{"compound": "additional cobalt atom in the amorphous GeS₂ matrix", "system": "E_F at midgap", "method": "r2SCAN", "remark": "not checked against measurements; a learned potential made the glass; the guest binds to a flaw of the glass in some cells", "preferred charge state [e]": 0.00}
{"compound": "Ge", "space_group": "Fd3̄m", "system": "Co substituting for Ge at the Lomer dislocation, Burgers vector 1/2⟨110⟩, line along ⟨110⟩, glide plane (001), core structure: 5/7 ring, one defect per 16.1 Å of line", "method": "HSE06 on r2SCAN geometries", "remark": "not checked against measurements; an electronic state is unsure; the crystal between the cell's cores is strongly sheared", "most stable charge state at the dislocation core with the Fermi level 12% of the way up the gap [e]": -1, "lowest-formation-energy charge state in the bulk crystal, E_F − E_V = 12% of E_g [e]": 0.00, "bulk defect level (0/-1) above E_v [eV]": 0.11, "bulk defect level (-1/-2) above E_v [eV]": 0.25}
{"compound": "additional gold atom in the amorphous Si₂N₂O matrix", "system": "E_F at midgap", "method": "HSE06 on r2SCAN geometries", "remark": "not checked against measurements; a learned potential made the glass; no lower charge was tried", "preferred charge state [e]": -1}
{"compound": "SiC", "space_group": "F4̄3m", "system": "substitutional Sn on the Si site at the Si-core 90° Shockley partial, Burgers vector 1/6⟨112⟩, line along ⟨110⟩, glide plane (111), core structure: glide set, with the double-period reconstruction, one defect per 12.3 Å of line", "method": "HSE06 on r2SCAN geometries", "remark": "not checked against measurements", "lowest-formation-energy charge state in the dislocation core, E_F at midgap [e]": 0.00, "thermodynamically stable defect charge state in bulk, midgap Fermi level [e]": 0.00}